## N_O with added H near the a-Al2O3/a-InGaZnO4 interface, 2.5 Å into the a-InGaZnO4 from interface 1
HSE06 results
remark: one site in one model; the passivant doesn't stay bonded at the defect
net spin moment (charge state +4): 0.00 μB